DFT results

## CoRu3 (P-6m2)
r2SCAN results
highest magnetic moment on any atom: 1.82 Bohr magnetons
net magnetization: 0.37 T
abs((N_↑ − N_↓)/(N_↑ + N_↓)) at E_F: 15.3 %
energy advantage of parallel spin alignment over the best alternative arrangement: 22 meV per magnetic atom

## chalcopyrite magnesium germanium phosphide
HSE06 results
calculated energy band gap: 2.1 eV
measured: MgGeP2 (sphalerite, F-43m): band gap = 2.0 eV